First-principles data

At the r2SCAN+rVV10 shifted to the HSE06 gap level, Ba2Bi2S5 (C2/m) shows an index of refraction at 589 nm along a principal axis tilted 49° from a of 3.10, a RI at 589 nm (14° from the c axis) of 3.85 and a refractive index along the b axis at 589 nm of 4.05. According to r2SCAN shifted to the HSE06 gap, barium bismuth indium oxide (Ba₄BiInO₈) (Cmmm) has an index of refraction along a at a wavelength of 589 nm of 2.11, a refractive index along the b axis at 589 nm of 2.15 and a refractive index n_c at 589 nm of 2.11. According to r2SCAN shifted to the HSE06 gap, CdAu2F12 (C2/c) has a refractive index n_c at 589 nm of 1.79, a refractive index along the b axis at 589 nm of 1.79 and an index of refraction for 589 nm light polarized perpendicular to the bc-plane of 1.81. According to r2SCAN+rVV10 shifted to the HSE06 gap, CuPCl (R3̄m) has a n_⊥c (λ = 589 nm) of 2.63 and a refractive index n_c at 589 nm of 3.17. At the r2SCAN+rVV10 shifted to the HSE06 gap level, AgTeS (P1) shows a RI at 589 nm (35° from the c axis) of 4.84, an index of refraction at 589 nm along a principal axis tilted 28° from b of 4.16 and an index of refraction at 589 nm along a principal axis tilted 30° from a of 4.06. According to r2SCAN+rVV10 shifted to the HSE06 gap, C₁₂H₈O₂ (P2₁/c) has an index of refraction at 589 nm along a principal axis tilted 33° from a of 1.93, a refractive index along the b axis at 589 nm of 3.41 and a RI at 589 nm (33° from the c axis) of 7.72. According to r2SCAN shifted to the HSE06 gap, NaHSeO4 (P21/c) has a RI at 589 nm (8° from the c axis) of 1.61, a refractive index along the b axis at 589 nm of 1.61 and a 589 nm index of refraction with vibration direction approximately normal to (100) of 1.63. According to r2SCAN+rVV10 shifted to the HSE06 gap, C10H12N2O7 (P1) has an index of refraction at 589 nm along a principal axis tilted 42° from a of 1.48, an index of refraction at 589 nm along a principal axis tilted 18° from b of 1.81 and a RI at 589 nm (40° from the c axis) of 1.82. At the r2SCAN+rVV10 shifted to the HSE06 gap level, potassium terbium uranium sulfide (K₂Tb₂US₆) (C2/m) shows a refractive index n for 589 nm light polarised normal to (001) of 2.01, an index of refraction along a at a wavelength of 589 nm of 2.19 and a refractive index along the b axis at 589 nm of 2.20. At the r2SCAN+rVV10 shifted to the HSE06 gap level, HgHfCl6 (R-3) shows a n_⊥c (λ = 589 nm) of 2.11 and a refractive index n_c at 589 nm of 2.13. At the r2SCAN+rVV10 shifted to the HSE06 gap level, C₄H₄ClN₃ (P2₁/c) shows a 589 nm index of refraction with vibration direction approximately normal to (100) of 1.66, a RI at 589 nm (7° from the c axis) of 1.96 and a refractive index along the b axis at 589 nm of 2.10. At the r2SCAN+rVV10 shifted to the HSE06 gap level, C₁₅H₂₀Cl₂NRh (P2₁/m) shows a RI at 589 nm (36° from the c axis) of 1.82, a refractive index along the b axis at 589 nm of 1.85 and an index of refraction at 589 nm along a principal axis tilted 53° from a of 1.90. According to r2SCAN+rVV10 shifted to the HSE06 gap, C₁₀H₇F₂N₃O (P1̄) has an index of refraction at 589 nm along a principal axis tilted 52° from a of 1.60, a RI at 589 nm (30° from the c axis) of 1.76 and an index of refraction at 589 nm along a principal axis tilted 31° from b of 2.00. According to r2SCAN+rVV10 shifted to the HSE06 gap, C2H6Br2SSe (P21/c) has an index of refraction at 589 nm along a principal axis tilted 26° from a of 1.93, a refractive index along the b axis at 589 nm of 2.15 and a RI at 589 nm (15° from the c axis) of 2.52. At the r2SCAN+U shifted to the HSE06 gap level, barium nickel cobalt fluoride (BaNiCo₂F₈) (P1̄) shows an index of refraction at 589 nm along a principal axis tilted 50° from b of 1.52, an index of refraction at 589 nm along a principal axis tilted 42° from a of 1.54 and a RI at 589 nm (32° from the c axis) of 1.56. At the r2SCAN+U+rVV10 shifted to the HSE06 gap level, KMnInBr4 (P21/m) shows a refractive index along the b axis at 589 nm of 1.95, a 589 nm index of refraction with vibration direction approximately normal to (100) of 1.99 and a RI at 589 nm (6° from the c axis) of 2.02. At the r2SCAN+rVV10 shifted to the HSE06 gap level, C₉H₁₉AlN₂ (Pmmn) shows an index of refraction along a at a wavelength of 589 nm of 1.58, a refractive index along the b axis at 589 nm of 1.90 and a refractive index n_c at 589 nm of 1.71. At the r2SCAN+U shifted to the HSE06 gap level, V₃O₅F (P2/m) shows a RI at 589 nm (44° from the c axis) of 2.56, an index of refraction at 589 nm along a principal axis tilted 41° from a of 2.85 and a refractive index along the b axis at 589 nm of 3.13. According to r2SCAN shifted to the HSE06 gap, LiV3O6(TeO3)2 (P-1) has an index of refraction at 589 nm along a principal axis tilted 22° from b of 2.28, an index of refraction at 589 nm along a principal axis tilted 44° from a of 2.35 and a RI at 589 nm (29° from the c axis) of 2.55. According to r2SCAN+rVV10 shifted to the HSE06 gap, OsKOCl₄ (C2/m) has a 589 nm index of refraction with vibration direction approximately normal to (100) of 2.15, a RI at 589 nm (7° from the c axis) of 2.31 and a refractive index along the b axis at 589 nm of 5.73. At the r2SCAN+rVV10 shifted to the HSE06 gap level, Cs4B2S5 (Cm) shows an index of refraction at 589 nm along a principal axis tilted 27° from a of 1.81, a RI at 589 nm (33° from the c axis) of 1.93 and a refractive index along the b axis at 589 nm of 2.01. According to r2SCAN shifted to the HSE06 gap, Ag2S (Cmcm) has an index of refraction along a at a wavelength of 589 nm of 3.29, a refractive index along the b axis at 589 nm of 3.13 and a refractive index n_c at 589 nm of 2.89. Measurements on Ag2S (P21/c) find a refractive index of 3.55 (at 589 nm, only one index listed). According to r2SCAN+rVV10 shifted to the HSE06 gap, cesium lead oxide (Cs₄PbO₄) (P2₁/c) has an index of refraction at 589 nm along a principal axis tilted 10° from a of 1.91, a refractive index along the b axis at 589 nm of 1.91 and a n (λ = 589 nm, E nearly ⊥ ab) of 1.94. At the r2SCAN shifted to the HSE06 gap level, Li2Mg3H8 (Cmce) shows an index of refraction along a at a wavelength of 589 nm of 1.82, a refractive index along the b axis at 589 nm of 1.81 and a refractive index n_c at 589 nm of 1.81.